Calculated properties

HSE06 hybrid DFT gives Ru on C's site in C (Fd-3m) (charge -1, spin 1/2, about C3v symmetry, nucleus: C with 4 C at 1.52 to 1.55 Å, 3.8 Å from the atom with the most spin, mean of 3 alike) a smallest-magnitude principal value of the ¹³C hyperfine tensor of 40.9 MHz, an intermediate-magnitude principal value of the ¹³C hyperfine tensor of 41.2 MHz, an A(¹³C) principal value (largest in magnitude) of 47.6 MHz and a core contribution to A_iso(¹³C) of -1.33 MHz.
HSE06 hybrid DFT gives Ir_Si in 4H-carborundum (No. 186) (4H polytype, charge 0, spin 1/2, on the hexagonal site of Si, about Cs symmetry, nucleus: C with 4 Si at 1.88 to 1.89 Å, 4.76 Å from the atom with the most spin, mean of 2 alike) a smallest-magnitude principal value of the ¹³C hyperfine tensor of 16.8 MHz, an intermediate-magnitude principal value of the ¹³C hyperfine tensor of 16.8 MHz, an A(¹³C) principal value (largest in magnitude) of 21.6 MHz and a core contribution to A_iso(¹³C) of -1.31 MHz.